{"formula": "BaRhRuO₆ (barium rhodium ruthenium oxide)", "sg": "P312, #149", "case": "at 300 K", "xc": "r²SCAN", "third-order force as a percentage of the second-order force for classical thermal displacements": 17, "four-phonon share of heat-carrying phonon scattering in per cent": 7, "percentage of lattice thermal conductivity from wave-like tunnelling": 6}
{"formula": "Nb₂C (niobium carbide)", "sg": "P3̄m1, #164", "case": "at 300 K", "xc": "r²SCAN", "third-order force as a percentage of the second-order force for classical thermal displacements": 11, "four-phonon share of heat-carrying phonon scattering in per cent": 9, "percentage of lattice thermal conductivity from wave-like tunnelling": 0.00}
{"formula": "LaSc3(BO3)4", "sg": "C2/c", "case": "at 300 K", "xc": "r²SCAN", "third-order force as a percentage of the second-order force for classical thermal displacements": 13, "four-phonon share of heat-carrying phonon scattering in per cent": 20, "percentage of lattice thermal conductivity from wave-like tunnelling": 23}
{"formula": "Lu3AlO6", "sg": "R-3", "case": "at 300 K", "xc": "r²SCAN", "third-order force as a percentage of the second-order force for classical thermal displacements": 13, "four-phonon share of heat-carrying phonon scattering in per cent": 2, "percentage of lattice thermal conductivity from wave-like tunnelling": 4}
{"formula": "Al₇BN₈", "sg": "Cm, #8", "case": "at 300 K", "xc": "r²SCAN", "third-order force as a percentage of the second-order force for classical thermal displacements": 11, "four-phonon share of heat-carrying phonon scattering in per cent": 3}
{"formula": "orthorhombic CrPrO₃", "case": "at 300 K", "xc": "r2SCAN+U", "third-order force as a percentage of the second-order force for classical thermal displacements": 14, "four-phonon share of heat-carrying phonon scattering in per cent": 5, "percentage of lattice thermal conductivity from wave-like tunnelling": 5}
{"formula": "Ba3FeUS6", "sg": "R-3c", "case": "at 600 K", "xc": "r2SCAN+rVV10", "third-order force as a percentage of the second-order force for classical thermal displacements": 27, "four-phonon share of heat-carrying phonon scattering in per cent": 8, "percentage of lattice thermal conductivity from wave-like tunnelling": 27}
{"formula": "Ca2YNbO6", "sg": "P21/c", "case": "at 300 K", "xc": "r²SCAN", "third-order force as a percentage of the second-order force for classical thermal displacements": 16, "four-phonon share of heat-carrying phonon scattering in per cent": 20, "percentage of lattice thermal conductivity from wave-like tunnelling": 25}